HSE06 predicts that Mg2NiAg(1 1 0) in Fm-3m (6.7 Å film) has a computed band gap of 0.00 eV.
PBEsol+DMFT predicts that Fe5B2(1 0 0) in Cmmm (4.3 Å film) has a computed band gap of 0.00 eV.
HISS predicts that LaY4Au5(1 1 0) in P4/mmm (5.0 Å film) has a computed band gap of 0.00 eV.
HSE06 gives RbO3 (rubidium ozonide) in P2_1/c a computed band gap of 0.00 eV.
HSE06 gives LaNi9In2(1 0 0) in P4/mbm (8.2 Å film) a computed band gap of 0.00 eV.
HSE12s predicts that the (100) surface of Pd5Zn2Si in Pbam (5.4 Å film) has a computed band gap of 0.00 eV.
BLYP gives Ge5Si in P2_1 a computed band gap of 0.60 eV.
LDA gives Ba8Cu3Au3Zn2 in Fmm2 a computed band gap of 0.00 eV.
AM05 predicts that Ti3Ni2(1 1 0) in P4/mmm (4.2 Å film) has a computed band gap of 0.00 eV.
HSE06 predicts that Y5RhPd4(1 0 1) in P4/mmm (13.5 Å film) has a computed band gap of 0.00 eV.
rMS-RPBEl gives the (1 0 0) facet of Ge (germanium) in P4_32_12 (5.9 Å film, hydrogen-capped) a computed band gap of 1.52 eV.
optB88-vdW gives ordered CsAl0.5Ga0.5H2 in Pm a computed band gap of 1.00 eV.
HSE06 gives Mg4Rh3Cu(1 0 0) in I4/mmm (6.6 Å film) a computed band gap of 0.00 eV.
HSE06 predicts that KZnAsO4 in C2 has a computed band gap of 5.14 eV.
HSE06+D3(BJ) predicts that HfPt2Se4S2 in P1 (remark: doubtful: the cells may differ in a second way, such as a distortion that only some of them made, so their differences needn't come from the stated change) has a computed band gap of 1.04 eV.
HSE06 gives Ga3PAs2 in Cmc2_1 a computed band gap of 1.54 eV.